Calculated properties

At the r²SCAN shifted to the HSE06 gap level, BaBi(PO4)2 in #147 shows a birefringence in the long-wavelength limit of 0.301, a 589 nm birefringence of 0.573 and a direct absorption onset at α = 1 μm⁻¹ of 1.13 eV.